Task: estimate the DFT-r2SCAN result for an O atom (bonded to 2 Ga and 1 Zn; to 2 Ga and 2 Zn without the defect; 3.36 Å from the defect) at an O vacancy (charge +2; the missing O was bonded to 1 In and 3 Zn; nearest metals Zn at 2.2 Å, In at 2.4 Å, Zn at 2.8 Å, Ga at 3.0 Å and Zn at 3.0 Å) in amorphous In-Ga-Zn oxide (In:Ga:Zn = 1:3:6) (remark: not checked against measurements; a learned potential made the glass; without the cell's charged background, about 0.2 eV higher per unit of positive charge; with the core hole its sign may differ).
Answer: O 1s binding energy shift in the initial-state approximation, relative to the O mean in the pristine film 0.01 eV and defect-induced initial-state shift in the O 1s binding energy of the same atom -0.51 eV

Q: What does ωB97M-V/SMD//B3LYP-D4 give for the aqueous cleavage of the Si-O bond of Si(CH3)3-OSi(OH)3 (a cluster model of a silylated oxide or low-k film) by HF2⁻ with NH4⁺ (3 additional explicit water molecules, 1 M preassociated etchant, direct pathway without adduct formation) (remark: this method missed its lab check)?
A: The Gibbs free energy of activation ΔG‡ at 25 °C for the greatest climb from the reactants or any previously reached minimum is 77.3 kJ mol⁻¹ and the log10 of the pseudo-first-order Eyring rate constant per bond in s⁻¹ at 25 °C and 1 mol/L preassociated etchant is -0.7.

Q: What does rev-vdW-DF2 give for cyclo-CH2CH2CH2CH2CH2CH adsorbed on Pt(111)?
A: The smallest bond length between C of the adsorbate and Pt of the surface is 2.12 Å and the r_max(C–C), adsorbate-internal bonds is 1.53 Å.

Task: estimate the optB88-vdW//rev-vdW-DF2 result for H2(ads) on Ru(10-15) (remark: the same calculation in rev-vdW-DF2 missed its lab check).
Answer: E_ads (negative if bound) -0.55 eV

Q: What does rev-vdW-DF2//r2SCAN+rVV10 give for HfCl4 adsorbed on a full inhibitor layer of bis(dimethylamino)dimethylsilane (bound by SiMe2(NMe2)2 + H* → SiC4H12N* + C2H7N; 2.0 per nm²), less one molecule per cell, on β-Si3N4(0001) with mixed OH/NH termination (6.0 and 6.0 groups per nm², respectively) (1.50 nm² supercell) (remark: not checked against measurements; includes a rearrangement of the surface; the slab has a lower form)?
A: The adsorption energy for molecular (undissociated) adsorption, negative if favourable is -1.44 eV.

Q: What does ωB97M-V//ωB97X-D3(BJ) give for gaseous IrO2F2 (name: difluorodioxoiridium)?
A: The Ir-centred 5d character of the orbital holding the additional electron in the structurally relaxed anion is 67 %, the F-centred 2p character of the orbital holding the additional electron in the structurally relaxed anion is 32 % and the root-mean-square orbital radius r_rms of the excess electron (relaxed anion) is 1.4 Å.

Task: estimate the DFT-r2SCAN result for a vacancy of In next to a vacancy of O in InGaZnO4 in P2/m (with its cations ordered, on the In site with 6 O neighbours at a mean 2.19 Å and the O site with 3 In + 1 Zn neighbours at a mean 2.12 Å, net spin 1 μB at charge +2 and 2 μB at charge +1, in a metastable form at charge +1) (remark: one charge is never the lowest (negative U); a lower electronic state was found; one charge would lose its carrier to a band; such values missed their lab check).
Answer: reorganization energy in charge state +2, from the optimized geometry of charge state +1 0.83 eV, HR factor, q = +2, starting at the q = +1 geometry 40, effective phonon frequency ħΩ for charge state +2 in the +2/+1 configuration coordinate diagram 16 meV, effective phonon frequency ħΩ for charge state +1 in the +2/+1 configuration coordinate diagram 12 meV and free-to-bound emission linewidth at 0 K (hole capture in charge state +1) 0.40 eV

Q: What does rev-vdW-DF2//r2SCAN+rVV10 give for the reaction HfCl4 → HfCl3* + Cl* at a full inhibitor layer of isopropanol (bound by iPrOH → C3H7O* + ½ H2; 4.0 per nm²) on clean W(110) surface (1.48 nm² supercell) (remark: not checked against measurements; the inhibitors move aside, over an unknown barrier; the top may be a constrained point on the way into the layer)?
A: The apparent barrier (transition state vs. separated reactants) is 0.72 eV and the TS energy on the inhibited surface relative to that on the uninhibited surface, each at its best site is 3.34 eV.

Task: estimate the binary-encounter-Bethe (BEB) theory on Hartree-Fock orbitals with an ωB97M-V threshold result for gaseous CH2=C=CH2 (name: allene) (remark: not checked against measurements).
Answer: σ_ion (total, electron impact, 12 eV) 0.543 Å², σ_ion (total, electron impact, 15 eV) 1.34 Å², σ_ion (total, electron impact, 20 eV) 2.71 Å², σ_ion (total, electron impact, 30 eV) 4.92 Å², σ_ion (total, electron impact, 50 eV) 6.75 Å² and σ_ion (total, electron impact, 70 eV) 7.10 Å²

Task: estimate the HISS result for O vacancy with 2 added F atoms near the amorphous HfO2/amorphous In2O3 interface (z = 2.4 Å into amorphous In2O3, with z = 0 at interface 1) (remark: one site in one model; a lower structure may be missing; not checked against measurements).
Answer: total binding energy with respect to 2 isolated F atoms (positive = stable), Fermi level at the a-In2O3 valence band edge 3.13 eV, energy released on binding 2 free F atoms, for EF at mid-gap of amorphous In2O3 6.09 eV and passivation energy gain relative to 2 free F atoms (positive = bound), for the Fermi level at EC in a-In2O3 9.05 eV

Q: What does DFT-r2SCAN give for a Zn atom (bonded to 4 O; 3.25 Å from the defect) at an O vacancy (charge 0; the missing O was bonded to 3 In and 1 Zn; nearest metals In at 1.9 Å, In at 2.2 Å, Zn at 2.3 Å, In at 2.3 Å and Zn at 3.2 Å) in amorphous In-Ga-Zn oxide (In:Ga:Zn = 4:2:3) (remark: such values missed their lab check; a learned potential made the glass; it may ionize in a larger cell)?
A: The ⁶⁷Zn quadrupole coupling C_Q (eQV_zz/h) is 14.2 MHz and the electric field gradient asymmetry parameter is 0.18.

Task: estimate the DD-r2SCAN result for mercury replacing silicon in 4H-carborundum (at a hexagonal (h) Si lattice site, total spin moment 1 μB in the -1 charge state and 0 μB in the -2 charge state) (remark: such values missed their lab check).
Answer: Eem for electron capture at q = -1 (vertical, if radiative) 1.46 eV, Franck-Condon photoionization energy for electron release from charge -2 2.07 eV, vertical emission energy for radiative hole capture at charge state -2 1.43 eV and vertical photoionization energy for hole emission from charge state -1 2.04 eV

Task: estimate the PBEsol on r2SCAN+rVV10 geometries result for V_O point defect at the 180° DW on (010) in o-Hf0.5Zr0.5O2 (Pca2_1) (with the tetragonal pattern kept and the polar layers in register, cations ordered in planes that alternate along c, at +1% biaxial strain across the polar axis, charge 0, defect at (0.25, 0.75, 0.25) of the non-polar parent's cell, 3-fold O site, one defect per 53 Å² of wall) (remark: not checked against measurements).
Answer: domain-wall binding energy of the defect (positive = bound) 0.068 eV and absolute value of the defect energy difference between the two domains 0.014 eV

Q: What does r2SCAN+rVV10 give for the reaction Ti-O + H2O → Ti-OH + H-O of one molecule with one Ti-O bond in SrTiO3 glass (single site picked for low TS energy, d(Ti–O) = 1.8 Å, attacked Ti coordination 5 O, leaving O coordination 1 Ti + 3 Sr, angles to the bond at that O = 94°, 105°, 156°) (remark: a learned potential made the glass; other bonds change too; the molecule splits at another bond first; the attacked bond doesn't fully break)?
A: The zero-point energy correction to the reaction energy (relative to the free gas and the empty glass) is 0.10 eV.

Task: estimate the r2SCAN-D4//ωB97X-D3(BJ) result for the gas-phase ion-pair formation e⁻ + SeH(NMe2) → Se(NMe2)⁺ + H⁻ + e⁻ (remark: not checked against measurements).
Answer: thermodynamic threshold energy at 0 K 9.71 eV

Q: What does PBE0-D3(BJ)/SMD//B3LYP-D4 with 12 explicit outer waters give for the aqueous half-reaction [Ru(SO4)(H2O)5]⁺ + e⁻ ⇌ [Ru(SO4)(H2O)5] (ligand, in any protonation state: sulfate) (remark: the method's mean absolute error on like measurements is 0.19 V; a structure keeps a stray imaginary mode)?
A: The E°_red (vs. SHE) is 0.10 V.

Task: estimate the optB88-vdW on rev-vdW-DF2 geometries result for an ordered monolayer of the thiol C18H38S (R-SH → RS* + H*, R = octadecyl, H* on a surface anion) on bare m-WO3(001) surface (1.84 molecules/nm², 1 per cell) (remark: not checked against measurements; protons moved, so the layer isn't quite the equation's product).
Answer: SAM formation energy per molecule vs the unfunctionalized surface and gas-phase precursor (negative if exothermic) -2.99 eV

Task: estimate the HISS result for H_i point defect near the interface of a-Al2O3 on a-InGa3Zn2O8 (0.9 Å inside a-InGa3Zn2O8 from interface 1, coordinated by 1 O (q = +1) or by 1 Ga and 1 Zn (q = -1), EF = EV of a-InGa3Zn2O8, H2 molecule reference) (remark: one site in one model; its depth differs with its charge; not checked against measurements).
Answer: formation energy, charge state -1 4.55 eV

Task: estimate the LDA + Kubo-Greenwood on PBEsol geometries result for a random distribution of Si on the Ni sublattice of nickel monosilicide in Pnma (c = 3.1/100 per lattice site, or 6% relative to Ni sites only, static ions, directional average) (remark: not checked against measurements; a cell changed shape, which a film might not allow).
Answer: residual resistivity ρ0 42.5 μΩ cm and residual resistivity per unit defect concentration 14 μΩ cm per % of sites

Q: What does r2SCAN+rVV10 give for antipolar orthorhombic (Pbca) Hf0.5Zr0.5O2 (stress-free, one quasi-random Hf16Zr16O64 cell)?
A: The cell volume normalized per cation site is 33.26 Å^3.

Q: What does r2SCAN ΔSCF on r2SCAN+rVV10 geometries give for a C atom (in C8H19HfN2; bonded to H, N, C and Hf) of the adsorbed product of the step O-Hf(NEt2)3* → O-Hf(NEt2)(NEtCHMe)* + HNEt2 (earlier: Hf(NEt2)4 binds at O-H and loses NEt2 as HNEt2) on SiO2(101) (α-cristobalite, single SiOH: 4.9 nm⁻²) (at a coverage of 0.61/nm²) (remark: its lab check passed, but had no case like this; the product may have lower forms)?
A: The C 1s core-electron binding energy (CEBE) from the adsorbate-free substrate's vacuum level on a scale anchored to one measured line is 288.78 eV.

Task: estimate the transition-state theory on ωB97M-V//r2SCAN+rVV10 result for the reaction C5H9O2* + H* → tBuCOOH at a full inhibitor layer of pivalic acid (bound by tBuCOOH + OH* → C5H9O2* + H2O; 3.3 per nm²) on a-HfO2 (6.7 OH/nm²) (1.19 nm² supercell) (remark: r2SCAN+rVV10 missed its lab check on layers' densities and losses; from a constrained structure, not a true saddle; one patch of a glass that a learned potential made; with estimated vibrations).
Answer: Arrhenius activation energy in the forward direction at 250 °C 1.00 eV and log10 of the forward rate coefficient in s⁻¹ at 250 °C 3.9

Task: estimate the PBEsol ΔSCF on HSE06 geometries result for an O atom (bonded to 1 H at 0.96 Å and 2 Al at 1.89 to 1.99 Å; bonded to the added H; 2.6 Å into the amorphous Al2O3 from the interface) at interstitial H (charge +1; 1.9 Å into the amorphous Al2O3 from the interface) in a stack of amorphous Al2O3 capped with amorphous HfO2 (remark: atoms' shifts narrowly missed their lab check; one small model of the interface; the band offset between the layers probably has the wrong sign).
Answer: O 1s core-electron binding energy shift (ΔCEBE), zeroed at the interior average of the amorphous HfO2 film without the defect 3.07 eV, ΔE_init(O 1s) relative to the mean binding energy inside defect-free a-HfO2 1.76 eV and final-state shift ΔEFS(O 1s) vs. the mean line inside a-HfO2 without the defect 1.31 eV

Q: What does LC-ωPBE-D3(BJ)/SMD//B3LYP-D4 give for the aqueous cleavage of the Si-N bond of Si(NHSiH3)2F-NHSiH3 (a cluster model of silicon nitride) by water (helped by ethylenediamine) (3 further explicit waters, etchant at 1 mol/L, associative path) (remark: this method missed its lab check; in ωB97M-V/SMD it lies below a neighboring minimum, so is no barrier from that side)?
A: The Gibbs free energy change from the isolated reactants to the second transition state (hydrogen transfer) at 25 °C is 25.6 kJ mol⁻¹.

Q: What does ωB97X-D3(BJ) give for gaseous SnH3Et⁺ (doublet, in loosely held pieces, cation of: ethyltrihydridotin)?
A: The Sn-H distance (min.) is 1.725 Å and the Sn-C distance (min.) is 2.178 Å.

Task: estimate the binary-encounter-Bethe (BEB) theory on Hartree-Fock orbitals with an ωB97M-V threshold result for gaseous SeOCl (name: chlorooxoselenium) (remark: not checked against measurements).
Answer: maximum of the total ionization cross section σ_ion(E) for electron collisions 7.65 Å² and electron energy at the ionization cross section maximum 76 eV

Q: What does r2SCAN+rVV10 give for NH(ads) on clean Co(0001) (adsorbed without dissociation, 1.19/nm²)?
A: The shortest N_ads–Co_surf bond distance is 1.86 Å and the largest N-H bond length change upon adsorption is -0.025 Å.

Task: estimate the r2SCAN ΔSCF on r2SCAN+rVV10 geometries result for a surface Mo atom (bonded to H and 10 Mo, and to C of the adsorbate; level with the adsorbate-free surface's top heavy atom) beside intact adsorbed MeCHO on clean Mo(110) surface (at a coverage of 0.89/nm²).
Answer: Mo 3d5/2 binding energy (referenced to the Fermi level, calibrated to one measured line) 227.74 eV, Mo 3d5/2 CLS relative to the substrate component -0.16 eV, initial-state Mo 3d5/2 chemical shift referenced to the substrate signal -0.03 eV and relaxation contribution to the Mo 3d5/2 chemical shift with respect to the substrate peak -0.13 eV

Task: estimate the DFT-HSE06 result for Mg2Pb in Pnma (r2SCAN structure, axes b < a < c).
Answer: ρ₀λ product along a (constant mean free path approximation) 27.7 ×10⁻¹⁶ Ω m², b-axis ρ₀λ figure of merit in the constant-mean-free-path approximation 23.9 ×10⁻¹⁶ Ω m², product of bulk resistivity and electron mean free path for current along c, with constant mean free path 35.2 ×10⁻¹⁶ Ω m² and resistivity scaling figure of merit ρλ (constant-λ approximation, from orientation-averaged σ) 28.2 ×10⁻¹⁶ Ω m²

Task: estimate the scalar-relativistic PBE0 result for an isolated neutral Ru–Hg atom pair (lowest potential curve found, separated-atom asymptote set to zero) (remark: not checked against measurements).
Answer: potential energy of interaction with the atoms 0.4 Å apart 7942.5 eV, potential energy of interaction with the atoms 0.45 Å apart 5528.1 eV, potential energy of interaction with the atoms 0.5 Å apart 3952.6 eV, potential energy of interaction with the atoms 0.6 Å apart 2173.8 eV, potential energy of interaction with the atoms 0.7 Å apart 1258.0 eV and potential energy of interaction with the atoms 0.8 Å apart 739.6 eV

Q: What does ωB97M-V//r2SCAN+rVV10 give for Si2Cl6 adsorbed on the clean α-Al2O3(0001) surface (adsorbed without dissociation, 0.73/nm²) (remark: not checked against measurements; at best metastable, as a reacted form is lower in r2SCAN+rVV10)?
A: The adsorption energy E_ads (negative = exothermic) is -1.07 eV.

Q: What does LAK on r2SCAN geometries give for Ia-3 In2O3 containing 1.9×10²¹ Ti atoms/cm³ in place of 6.25% of the In atoms (neutral dopant in a periodic supercell, site coordinated by 6 O, undoped r2SCAN lattice parameters, site symmetry 2, without SOC) (remark: the same calculation in HSE06 missed its lab check; another form is close in energy, and other methods may prefer it)?
A: The rigid-band blue shift of the absorption edge of the undoped host at the same electron density is 1.680 eV, the optical mass m_opt of the unperturbed host bands filled to the same electron concentration is 0.463 m₀ and the bare plasma frequency ωp of the pristine host under rigid-band n-type doping to the same carrier density is 2.39 eV.